r2SCAN+rVV10 predicts that K3Bi3NpS8 (R-3m) has a formation energy from the elements of -1.13 eV per atom. r²SCAN predicts that Pd6ZnIn3 (P21/m) has a ⟨V_Bader⟩(Pd) of 17.3 Å3, a ⟨V_Bader⟩(Zn) of 11.9 Å3 and a ⟨V_Bader⟩(In) of 15.4 Å3. r²SCAN gives SrPt2GaSn (P21/m) a magnitude of e²qQ/h at the Ga site of 14.1 MHz, a highest NQR transition frequency for Ga of 7.06 MHz, an electric field gradient Vzz at Sn of 4.61 ×10²¹ V/m² and an EFG asymmetry (Sn) of 0.20. r²SCAN gives Cu3AuS2 (P1) a G of 19.3 GPa, a modulus of elasticity in tension of 52.4 GPa, a Poisson's ratio (μ) of 0.36, a density of 7.13 g/cm^3, a bulk modulus −V(∂P/∂V) of 50.7 GPa and a universal elastic anisotropy index of 3.1.